Simulation summary

r2SCAN meta-GGA gives triclinic MgTaF6 (space group P-1) an atomic volume of 13.9 Å³ per atom.

r2SCAN meta-GGA gives monoclinic KGa2VO6 (space group C2/c) an atomic volume of 14.4 Å³ per atom.